harmonic transition-state theory on optB88-vdW//rev-vdW-DF2 predicts that Si$_{2}$H$_{6}$* → SiH$_{3}$SiH$_{2}$* + H* on I-precovered, Si-terminated tetragonal MoSi$_{2}$(112) (5.6 I/nm²) (surface cell area 1.24 nm²) (remark: the same calculation in rev-vdW-DF2 missed its lab check on clean surfaces' barriers; the barrier may be far too high, as the path may not begin at the reactant's lowest pose; the surface itself rearranges; the layer rearranges into a higher form than its reference, and a lower one may exist; the search may have missed a lower arrangement of the layer) has a log10 of the reactive sticking coefficient at 300 °C, neglecting site blocking by the layer of -8.6.